{"compound": "PF* → F* + P* on Ni-terminated δ-Ni2Si(100) (b < a < c setting)", "method": "harmonic transition-state theory on RPBE//rev-vdW-DF2", "remark": "the surface itself rearranges", "common logarithm of the rate constant of the back reaction in s⁻¹ per site, at 300 °C and unit coverages": 0.3}
{"compound": "the gas-phase reaction AlH3(N(CH3)3) → AlH2(N(CH3)3) + H", "method": "RPBE//PBE0-D3(BJ)", "remark": "not checked against measurements", "enthalpy of reaction at 298 K [kJ mol⁻¹]": 337.2}
{"compound": "polar orthorhombic Hf0.5Zr0.5O2 (space group Pca2_1) with 6.25% of the cations replaced by Al and 3.12% by W", "system": "zero pressure, one Zr15Hf14Al2WO64 SQS", "method": "DFT-LDA", "remark": "not checked against measurements; uncertain, as one strain is very soft", "K_VRH [GPa]": 214, "Hill shear modulus, GH [GPa]": 107}
{"compound": "the reaction Ru(CH3)Cp(CO)2(g) + 5 NH3(g) → Ru(s) + 5 HCN(g) + 2 CO(g) + 7 H2(g) + CH4(g)", "method": "ωB97M(2) with measured sublimation enthalpies", "remark": "the same calculation in ωB97M-V missed its lab check", "ΔH(298 K) of reaction [eV]": 8.79}
{"compound": "bare monoclinic ZrO2(-111)", "system": "C atom (in C2H6N; bonded to 3 H and N; one of 2 alike) of the adsorbed product of the step Hf(NMe2)4 → Hf(NMe2)3* + NMe2*, coverage 0.75 per nm²", "method": "HSE06 ΔSCF on r2SCAN+rVV10 geometries", "remark": "its lab check passed, but had no case like this; the product may have lower forms", "carbon 1s ionisation energy referred to the adsorbate-free surface's vacuum level after calibration against a single measured line [eV]": 289.77}
{"compound": "diamond cubic silicon", "space_group": "Fd-3m", "system": "substitutional molybdenum (Mo_Si), 1×10^20 uncharged defects per cm³, each with 2 unpaired electrons", "method": "HSE06 (partly with r2SCAN force constants) + T-matrix and Boltzmann transport", "remark": "the same calculation in r2SCAN missed its lab check; leaves out scattering by the defect's spin or reorientation; from a small supercell, whose images affect the defect strongly", "LTC at 300 K with the defect modelled solely by its mass difference ΔM [W m-1 K-1]": 91.5, "lattice thermal conductivity κL at 300 K including only the force-constant perturbation of the defect [W m-1 K-1]": 103}
{"compound": "SiO2 on the {0001} faces of 4H-SiC", "system": "C atom (bonded to 4 Si at 1.86 to 1.92 Å; 3.1 Å from the defect's centre; 6.4 Å into the 4H-SiC from the interface at the Si face (0001) of 4H-SiC) at Si on C's site (charge +1; spin moment 1 μB; 6.4 Å into the 4H-SiC from the interface at the Si face (0001) of 4H-SiC) in a stack", "method": "HSE06 ΔSCF", "remark": "atoms' shifts narrowly missed their lab check; one small model of the interface; the mean of any spin-split line; not converged with the cell's size", "defect-induced shift in the C 1s binding energy of the same atom [eV]": 0.54}
{"compound": "amorphous In-Ga-Zn oxide (In:Ga:Zn = 1:4:1)", "system": "Ga atom (bonded to 5 O; 3.29 Å from the defect) at interstitial H (charge -1; as a hydroxyl; nearest metals Ga at 2.4 Å, Ga at 2.5 Å, Ga at 2.9 Å, In at 3.1 Å and Ga at 3.3 Å)", "method": "LAK on r2SCAN geometries", "remark": "such values missed their lab check; a learned potential made the glass; metals trap two of the electrons, and in HSE06 such forms are almost never as stable as charge +1", "gallium-71 quadrupolar coupling C_Q [MHz]": 15.9}